Computed values

ScNbN<sub>2</sub> (P6<sub>3</sub>/mmc), reaction: release_N2 by the RPA on a reaction (on r²SCAN's orbitals) => RPA N<sub>2</sub> release energy 5.65 eV per molecule